- H/Si(100)-(2×1) (1 H per dimer atom) + HF (2.5 nm⁻²), recoil ejection of F from the surface, kick along the outward normal to the F atom, which has 1 F-Si bond to the surface and is outermost, 1.18 nm² cell at 0 K, one trajectory after a recoil of 5.077 eV, the departing fragment being the kicked atoms with any ligands that hung on them, less any that have broken away: r²SCAN molecular dynamics (remark: may be off, as the trajectory didn't conserve energy well) rise of the departing fragment (at 7.81 fs) 0.53 Å, rise of the departing fragment (at 16.73 fs) 1.01 Å, rise of the departing fragment (at 51.23 fs) 1.52 Å, rise of the departing fragment (at 67.73 fs) 2.00 Å, rise of the departing fragment (at 148.73 fs) 2.51 Å, rise of the departing fragment (at 282.23 fs) 3.01 Å
- α-phase Al<sub>2</sub>O<sub>3</sub>(0001), bare before modification, O replaced by 2 Cl, 5.1 per nm², recoil ejection of AlCl2 from the surface, kick along the outward normal to the group AlCl2 as a whole, which has 2 Al-Cl bonds to the surface and whose Al lies 1.59 Å below the highest atom, 1.37 nm² cell at 0 K, one trajectory after a recoil of 4.294 eV, the departing fragment being the kicked atoms with any ligands that hung on them, less any that have broken away: r²SCAN molecular dynamics (remark: may be off, as the trajectory didn't conserve energy well) rise of the departing fragment (at 20.04 fs) 0.56 Å, rise of the departing fragment (at 41.04 fs) 1.04 Å, rise of the departing fragment (at 74.04 fs) 1.51 Å
- bare low-quartz SiO<sub>2</sub>(0001), reconstructed with surface siloxane bridges, plus 3.5 added HF per nm², recoil ejection of SiF(OH) from the surface, kick along the outward normal to the group SiF(OH) as a whole, which has 2 Si-O bonds to the surface and whose Si lies 2.08 Å below the highest atom, 1.44 nm² cell at 0 K, one trajectory after a recoil of 19.79 eV, the departing fragment being the kicked atoms with any ligands that hung on them, less any that have broken away: r²SCAN molecular dynamics rise of the departing fragment (at 184.09 fs) 3.50 Å